VZnGa2 in I-4m2 by HSE -> density of states within about 0.4 eV of the Fermi level 0.337 states/eV per atom